Computed values

We ran rev-vdW-DF2//r2SCAN+rVV10 on the reaction Si* + F* + NH3(g) → Si(NH2)* + HF(g) at a top Si atom (originally bonded to 3 N and 1 F) on (0001)-oriented β-Si3N4 with a mixed surface termination of F (6.0 per nm²) and NH (6.0 per nm²) (1.50 nm² cell) (remark: not checked against measurements) and found that its reaction energy of the ligand's uptake is 0.86 eV. When one S atom on free-standing monolayer 1H-WS2 with two S vacancies, one in each face and as close as they can be is calculated with r2SCAN+rVV10 (remark: barely checked against measurements), the binding energy (at its deepest site, against the free atom, positive if bound) is 5.93 eV and the energy relative to an adatom on the pristine sheet (at its deepest site) is -4.08 eV.